Sn2Ge9Pb [P3m1] / optB88-vdW / volume per atom: 27.8 Å³/atom
Mg5CdZn2O8 [P4/mmm], at 5 gigapascals / MACE-MPA-0 (machine-learned potential) / volume per atom: 10.1 Å³/atom
CsK2Cu3As2 [R-3m], at 4 gigapascals / DFT (r2SCAN) / volume per atom: 23.2 Å³/atom
V3GaO8 [Cm] / hybrid DFT (HSE06) / volume per atom: 11.4 Å³/atom